First-principles data

formula & symmetry & case & method & remark & cell spin magnetic moment [Bohr magnetons] & largest on-site spin moment [Bohr magnetons] \\
\hline
Ga6P5Sb & P3m1 & Sn substituting for Ga (site 2 of 6), 1 in 24 & AM05 & doubtful & 0.415 & 0.042 \\
ordered Mg$_{0.75}$Hg$_{0.25}$Te & P$\bar{4}$3m & substitutional gallium on the mercury site (Ga$_{Hg}$), sublattice concentration 1/4 & DFT-r2SCAN & - & 0.926 & 0.210 \\
chalcopyrite CuBS$_2$ & - & substitutional gold on the boron site (Au$_{B}$), sublattice concentration 1/8 & DFT-PBEsol & doubtful & 0.188 & 0.016 \\
K$_2$Pb$_2$O$_3$ & I2$_1$3 & substitutional bismuth on the lead site (Bi$_{Pb}$), sublattice concentration 1/8 & DFT-PBEsol & doubtful & 0.481 & 0.028 \\
La$_2$S$_2$Po & P$\bar{3}$m1 & substitutional antimony on the polonium site (Sb$_{Po}$), sublattice concentration 1/6 & DFT-r2SCAN & - & 1 & 0.247 \\
MgIn$_2$Se$_4$ & P$\bar{4}$2m & neutral indium vacancy (V$_{In}$), periodic cell with 28 atoms & DFT (LDA) & - & 1 & 0.187 \\
Sr3B2O6 & R-3c & Si substituting for B, 1 in 8 & DFT-PBEsol & - & 1 & 0.090 \\
ordered Cd$_{0.375}$Zn$_{0.625}$S$_{0.5}$Se$_{0.5}$ & P3m1 & neutral cadmium vacancy (V$_{Cd}$) (site 2 of 3), periodic cell with 48 atoms & r2SCAN+D3(BJ) & doubtful: the moment doesn't fit the electron count, so bands are partly filled on this k-mesh & 0.750 & 0.102 \\